r2SCAN meta-GGA gives BaRuO₅ in R3̄c a frequency of the strongest IR mode of 721 cm^-1, an absolute infrared intensity of the most intense band of 1812 km/mol, a total IR intensity of 4235 km/mol and a highest longitudinal-optic (LO) polar mode frequency of 833 cm^-1. r²SCAN + spin-orbit coupling predicts that electrons in MgCrO4 in C2/m (remark: The electrons are so heavy that they may hop rather than move in bands, which the calculation assumes) has a thermopower at 900 K for a doping level of 1e+18 cm⁻³ of -832 μV/K, a thermopower at 900 K for a doping level of 1e+19 cm⁻³ of -634 μV/K, a thermopower at 900 K for a doping level of 1e+20 cm⁻³ of -435 μV/K and a thermopower at 900 K for a doping level of 1e+21 cm⁻³ of -237 μV/K. r2SCAN meta-GGA predicts that Nb4AlC3 in P63/mmc has a largest phonon frequency in the Brillouin zone of 666 cm^-1, a mean vibrational frequency of 358 cm^-1, a Debye temperature from the mean phonon frequency of 687 K, a widest gap in the phonon density of states of 167 cm^-1, a zero-point energy of 66.6 meV per atom and a heat capacity per unit mass at constant volume and 298 K of 0.351 J/g·K. r²SCAN + spin-orbit coupling predicts that BaCu₂O₂ in I4₁/amd has an intrinsic thermopower at 900 K of -767 μV/K.